With r²SCAN, we obtain for BaPdGa3 (space group Cmcm) a 11 component of the elastic stiffness tensor in Voigt notation of 111 GPa, a 12 component of the elastic stiffness tensor in Voigt notation of 48.7 GPa, a 13 component of the elastic stiffness tensor in Voigt notation of 45.4 GPa, a 22 component of the elastic stiffness tensor in Voigt notation of 111 GPa, a 23 component of the elastic stiffness tensor in Voigt notation of 47.0 GPa and a 33 component of the elastic stiffness tensor in Voigt notation of 95.7 GPa. Calculations on trigonal Pt7Cu2 (space group P-31m, no. 162) with r²SCAN yield a 11 component of the elastic stiffness tensor in Voigt notation of 402 GPa, a 12 component of the elastic stiffness tensor in Voigt notation of 189 GPa, a 13 component of the elastic stiffness tensor in Voigt notation of 174 GPa, a 33 component of the elastic stiffness tensor in Voigt notation of 364 GPa, a 44 component of the elastic stiffness tensor in Voigt notation of 55.8 GPa and a 15 component of the elastic stiffness tensor in Voigt notation of 17.3 GPa. Calculations on hexagonal Ba3Ca3As4P2 (space group P-62m, no. 189) with r²SCAN+rVV10 yield a 11 component of the elastic stiffness tensor in Voigt notation of 70.7 GPa, a 12 component of the elastic stiffness tensor in Voigt notation of 30.7 GPa, a 13 component of the elastic stiffness tensor in Voigt notation of 29.9 GPa, a 33 component of the elastic stiffness tensor in Voigt notation of 79.8 GPa and a 44 component of the elastic stiffness tensor in Voigt notation of 20.6 GPa. With r²SCAN, we obtain for monoclinic Ni4CuSb (space group C2/m, no. 12) a 11 component of the elastic stiffness tensor in Voigt notation of 284 GPa, a 12 component of the elastic stiffness tensor in Voigt notation of 161 GPa, a 13 component of the elastic stiffness tensor in Voigt notation of 139 GPa, a 22 component of the elastic stiffness tensor in Voigt notation of 248 GPa, a 23 component of the elastic stiffness tensor in Voigt notation of 152 GPa and a 33 component of the elastic stiffness tensor in Voigt notation of 256 GPa. With r²SCAN, we obtain for VMnPd4 (space group Pmmm) a 11 component of the elastic stiffness tensor in Voigt notation of 263 GPa, a 12 component of the elastic stiffness tensor in Voigt notation of 126 GPa, a 13 component of the elastic stiffness tensor in Voigt notation of 81.8 GPa, a 22 component of the elastic stiffness tensor in Voigt notation of 220 GPa, a 23 component of the elastic stiffness tensor in Voigt notation of 158 GPa and a 33 component of the elastic stiffness tensor in Voigt notation of 249 GPa. With r²SCAN+U, we obtain for monoclinic AlVW2O8 (space group P2/c, no. 13) a 11 component of the elastic stiffness tensor in Voigt notation of 386 GPa, a 12 component of the elastic stiffness tensor in Voigt notation of 143 GPa, a 13 component of the elastic stiffness tensor in Voigt notation of 172 GPa, a 22 component of the elastic stiffness tensor in Voigt notation of 369 GPa, a 23 component of the elastic stiffness tensor in Voigt notation of 186 GPa and a 33 component of the elastic stiffness tensor in Voigt notation of 320 GPa. Calculations on monoclinic Pb2TeO5 (space group C2/c, no. 15) with r²SCAN yield a 44 component of the elastic stiffness tensor in Voigt notation of 27.9 GPa, a 55 component of the elastic stiffness tensor in Voigt notation of 52.5 GPa, a 66 component of the elastic stiffness tensor in Voigt notation of 29.3 GPa, a 15 component of the elastic stiffness tensor in Voigt notation of -8.7 GPa, a 25 component of the elastic stiffness tensor in Voigt notation of 14.4 GPa and a 35 component of the elastic stiffness tensor in Voigt notation of -9.9 GPa. Calculations on monoclinic Ni4Au2Si7 (space group C2/m, no. 12) with r²SCAN yield a 44 component of the elastic stiffness tensor in Voigt notation of 81.7 GPa, a 55 component of the elastic stiffness tensor in Voigt notation of 78.4 GPa, a 66 component of the elastic stiffness tensor in Voigt notation of 47.6 GPa, a 15 component of the elastic stiffness tensor in Voigt notation of -12.6 GPa, a 25 component of the elastic stiffness tensor in Voigt notation of -22.1 GPa and a 35 component of the elastic stiffness tensor in Voigt notation of 31.3 GPa. With r²SCAN, we obtain for orthorhombic ordered LaIn0.5Ga1.5 (space group Fmmm, no. 69) a 11 component of the elastic stiffness tensor in Voigt notation of 152 GPa, a 12 component of the elastic stiffness tensor in Voigt notation of 31.2 GPa, a 13 component of the elastic stiffness tensor in Voigt notation of 43.4 GPa, a 22 component of the elastic stiffness tensor in Voigt notation of 103 GPa, a 23 component of the elastic stiffness tensor in Voigt notation of 32.0 GPa and a 33 component of the elastic stiffness tensor in Voigt notation of 155 GPa. With r²SCAN, we obtain for hexagonal Nb4C2BiS (space group P-6m2, no. 187) a 11 component of the elastic stiffness tensor in Voigt notation of 258 GPa, a 12 component of the elastic stiffness tensor in Voigt notation of 123 GPa, a 13 component of the elastic stiffness tensor in Voigt notation of 115 GPa, a 33 component of the elastic stiffness tensor in Voigt notation of 263 GPa and a 44 component of the elastic stiffness tensor in Voigt notation of 58.0 GPa. With r²SCAN, we obtain for monoclinic La5Pt (space group Cm, no. 8) (remark: elastically unstable) a 44 component of the elastic stiffness tensor in Voigt notation of 2.1 GPa, a 55 component of the elastic stiffness tensor in Voigt notation of 10.0 GPa, a 66 component of the elastic stiffness tensor in Voigt notation of 13.6 GPa, a 15 component of the elastic stiffness tensor in Voigt notation of -0.5 GPa, a 25 component of the elastic stiffness tensor in Voigt notation of -5.5 GPa and a 35 component of the elastic stiffness tensor in Voigt notation of -4.2 GPa. Calculations on RhPt2Zn6 (space group C2/m) with r²SCAN yield a 46 component of the elastic stiffness tensor in Voigt notation of -4.5 GPa. With r²SCAN, we obtain for cubic ZrNiSb (space group F-43m, no. 216) a 11 component of the elastic stiffness tensor in Voigt notation of 238 GPa, a 12 component of the elastic stiffness tensor in Voigt notation of 80.9 GPa and a 44 component of the elastic stiffness tensor in Voigt notation of 51.2 GPa. With r²SCAN, we obtain for HfIrAl (space group Cmcm) a 11 component of the elastic stiffness tensor in Voigt notation of 317 GPa, a 12 component of the elastic stiffness tensor in Voigt notation of 169 GPa, a 13 component of the elastic stiffness tensor in Voigt notation of 116 GPa, a 22 component of the elastic stiffness tensor in Voigt notation of 226 GPa, a 23 component of the elastic stiffness tensor in Voigt notation of 134 GPa and a 33 component of the elastic stiffness tensor in Voigt notation of 329 GPa. With r²SCAN, we obtain for orthorhombic TlEr2Cu3S5 (space group Cmcm, no. 63) a 44 component of the elastic stiffness tensor in Voigt notation of 27.2 GPa, a 55 component of the elastic stiffness tensor in Voigt notation of 31.2 GPa and a 66 component of the elastic stiffness tensor in Voigt notation of 33.5 GPa. Calculations on tetragonal ordered Ba0.75Sr0.25Mg (space group P4/mmm, no. 123) with r²SCAN yield a 11 component of the elastic stiffness tensor in Voigt notation of 24.4 GPa, a 12 component of the elastic stiffness tensor in Voigt notation of 13.9 GPa, a 13 component of the elastic stiffness tensor in Voigt notation of 13.7 GPa, a 33 component of the elastic stiffness tensor in Voigt notation of 25.4 GPa, a 44 component of the elastic stiffness tensor in Voigt notation of 18.0 GPa and a 66 component of the elastic stiffness tensor in Voigt notation of 19.5 GPa. Calculations on monoclinic Hf2Co4Ga3 (space group C2/m, no. 12) with r²SCAN yield a 46 component of the elastic stiffness tensor in Voigt notation of 21.6 GPa. Calculations on hexagonal SrLaPd4In2 (space group P-6m2, no. 187) with r²SCAN yield a 11 component of the elastic stiffness tensor in Voigt notation of 130 GPa, a 12 component of the elastic stiffness tensor in Voigt notation of 65.6 GPa, a 13 component of the elastic stiffness tensor in Voigt notation of 37.2 GPa, a 33 component of the elastic stiffness tensor in Voigt notation of 73.7 GPa and a 44 component of the elastic stiffness tensor in Voigt notation of 23.6 GPa. With r²SCAN, we obtain for rhombohedral Ti2AlC (space group R-3m, no. 166) a 11 component of the elastic stiffness tensor in Voigt notation of 320 GPa, a 12 component of the elastic stiffness tensor in Voigt notation of 61.3 GPa, a 13 component of the elastic stiffness tensor in Voigt notation of 59.7 GPa, a 33 component of the elastic stiffness tensor in Voigt notation of 282 GPa, a 44 component of the elastic stiffness tensor in Voigt notation of 89.4 GPa and a 14 component of the elastic stiffness tensor in Voigt notation of 33.8 GPa. Calculations on Ti4Mo2C3P3 (space group C2/c) with r²SCAN yield a 46 component of the elastic stiffness tensor in Voigt notation of -0.3 GPa. Calculations on tetragonal Ca2MgIr4Sn3 (space group P-4m2, no. 115) with r²SCAN yield a 11 component of the elastic stiffness tensor in Voigt notation of 143 GPa, a 12 component of the elastic stiffness tensor in Voigt notation of 79.3 GPa, a 13 component of the elastic stiffness tensor in Voigt notation of 111 GPa, a 33 component of the elastic stiffness tensor in Voigt notation of 172 GPa, a 44 component of the elastic stiffness tensor in Voigt notation of 25.3 GPa and a 66 component of the elastic stiffness tensor in Voigt notation of 48.1 GPa. Calculations on Zr4CoGe3 (space group Pm) with r²SCAN yield a 46 component of the elastic stiffness tensor in Voigt notation of 7.8 GPa. Calculations on monoclinic germanium dioxide (GeO2) (space group C2/c, no. 15) with r²SCAN yield a 11 component of the elastic stiffness tensor in Voigt notation of 92.2 GPa, a 12 component of the elastic stiffness tensor in Voigt notation of 37.1 GPa, a 13 component of the elastic stiffness tensor in Voigt notation of 23.9 GPa, a 22 component of the elastic stiffness tensor in Voigt notation of 29.7 GPa, a 23 component of the elastic stiffness tensor in Voigt notation of 8.6 GPa and a 33 component of the elastic stiffness tensor in Voigt notation of 43.7 GPa. Calculations on Y4C7 (space group P21/c) with r²SCAN yield a 46 component of the elastic stiffness tensor in Voigt notation of -1.9 GPa.